DFT results

When Ca2Pd2Si (Immm) is calculated with r²SCAN, the shear modulus is 34.2 GPa, the Young's modulus is 89.2 GPa, the Poisson ratio is 0.30, the density is 5.15 g/cm³, the hydrostatic bulk modulus is 73.6 GPa and the universal anisotropy index is 0.84.
We ran r2SCAN+rVV10 on K2NaErBr6 (P2_1/c) and found that its hole mass (at 11° from c) is 5.5 m_e, its hole mass (along b) is 9.7 m_e and its hole mass (at 11° from the normal to the bc plane) is 11 m_e.
We ran r²SCAN on CrBON (Pmc21) and found that its largest spin moment within a sphere is 2.58 μB and its best other order less best altermagnet is -2.0 meV per magnetic atom.
We ran r²SCAN on ScZr4N5 (I4/m) and found that its reflectance (450 nm) is 65 %, its reflectance (550 nm) is 90 %, its reflectance (633 nm) is 93 % and its reflectance (650 nm) is 93 %.
When CuFeCr2O7 (P1) is calculated with r2SCAN+U, the electron density of states mass is 2.0 m_e, the effective density of conduction states at 300 K is 7.2e+19 per cm³, the distance to the next conduction band of its spin is 0.38 eV, the distance to the conduction bottom of the other spin is 1.26 eV, the hole mass is 2.4 m_e and the hole density of states mass is 1.7 m_e.
We ran r2SCAN+rVV10 on Ba3Pd4Bi2As2 (P-3m1) and found that its colour CIELAB (L*) is 71, its colour CIELAB (a*) is -4, its colour CIELAB (b*) is -1 and its colour CIELAB (C*) is 4.
When Hf3ZnAl3 (C2/m) is calculated with r²SCAN, the interband ε2 (0.5 eV) is 37, the interband ε2 (0.75 eV) is 28, the interband ε2 (1 eV) is 24, the interband ε2 (1.25 eV) is 20, the interband ε2 (1.5 eV) is 19 and the interband ε2 (2 eV) is 18.
We ran HSE on Tl2RuCl6 (I4/mmm) and found that its calculated band gap is 1.48 eV.